compound  symmetry  theory  result
Sc3RhSi3  Pnma  r2SCAN  resistivity times mean free path along worst axis 43.2 ×10⁻¹⁶ Ω m²; spin polarisation of current 10 %
Chevrel phase LiMo6Se8  R-3  r2SCAN  resistivity times mean free path along worst axis 47.4 ×10⁻¹⁶ Ω m²
Hf2Mn4Al3C3  C2/c  r2SCAN  resistivity times mean free path along worst axis 34.7 ×10⁻¹⁶ Ω m²; spin polarisation of current 2 %
YGaSi  P63/mmc  r2SCAN  resistivity times mean free path along worst axis 46.2 ×10⁻¹⁶ Ω m²
ScFe2BC  Cmcm  r2SCAN  resistivity times mean free path along worst axis 52.7 ×10⁻¹⁶ Ω m²
U4PSe3  P2/m  r2SCAN  resistivity times mean free path along worst axis 111 ×10⁻¹⁶ Ω m²
Li2La3In4  C2/m  r2SCAN  resistivity times mean free path along worst axis 133 ×10⁻¹⁶ Ω m²
Sc3Pd5Zn  P6_3/mcm  r2SCAN  resistivity times mean free path along worst axis 13.4 ×10⁻¹⁶ Ω m²
Sc2Zn2In  Cmmm  r2SCAN  resistivity times mean free path along worst axis 14.1 ×10⁻¹⁶ Ω m²
La2Ta3Ge4  P2_1/c  r2SCAN  resistivity times mean free path along worst axis 35.2 ×10⁻¹⁶ Ω m²
Sc4TaIr5  P4/mmm  r2SCAN  resistivity times mean free path along worst axis 56.7 ×10⁻¹⁶ Ω m²; spin polarisation of current 13 %
Ag3IrBr8  R-3m  r2SCAN+rVV10  resistivity times mean free path along worst axis 37.2 ×10⁻¹⁶ Ω m²